Calculated properties

r2SCAN run on La3AgIn3 (space group C2/m) finished: electric field gradient V_zz at Ag = 6.40 ×10²¹ V/m², η of the EFG at Ag = 0.15
r2SCAN run on KCa(CO3)2 (space group C2/c) finished: plasma frequency = 0.82 eV, rms electron group velocity at E_F = 1.00 ×10⁵ m/s, interconnect figure of merit ρλ = 79.7 ×10⁻¹⁶ Ω m², smallest principal plasma frequency = 0.40 eV, maximum plasma energy ħω_p = 1.07 eV, product of resistivity and electron mean free path along the most favourable axis = 49.4 ×10⁻¹⁶ Ω m²
HSE06 run on EuSc2O4 (space group Fd-3m) finished: calculated band gap = 1.66 eV
HSE06 run on GaSe2 (space group P1) finished: calculated minimum direct band gap = 1.64 eV, calculated fundamental gap including spin–orbit effects = 1.58 eV
r2SCAN+rVV10 run on Cs2NbI4Cl2 (space group I4/mmm) finished: average QTAIM charge of Cs = 0.83 e, average QTAIM charge of Nb = 1.88 e, average QTAIM charge of I = -0.57 e, average QTAIM charge of Cl = -0.62 e
r2SCAN+rVV10 run on Ni2SnSe3 (space group R-3m) finished: σ_abs/V for a small spherical nanoparticle in water at λ = 400–700 nm = 17 μm²/μm³, σ_abs/V for a small spherical nanoparticle in water at λ = 700–1350 nm = 5.1 μm²/μm³
HSE06 run on RbPbSb (space group P63mc) finished: calculated band gap = 0.64 eV
r2SCAN run on CaAg6Au6 (space group Immm) finished: Im ε_inter at ħω = 3 eV = 5.4, Im ε_inter at ħω = 5 eV = 4.8